{"compound": "amorphous InGaZnO4", "system": "Ga atom (bonded to 4 O; to 5 O without the defect; 2.88 Å from the defect) at an O vacancy (charge +2; the missing O was bonded to 1 In, 2 Ga and 1 Zn; nearest metals In at 2.3 Å, Zn at 2.3 Å, Ga at 2.4 Å, Ga at 2.7 Å and Ga at 2.9 Å)", "method": "HSE06 on r2SCAN geometries", "remark": "such values missed their lab check; a learned potential made the glass; includes a lasting rearrangement of the glass", "gallium-71 quadrupolar coupling C_Q [MHz]": 30.3}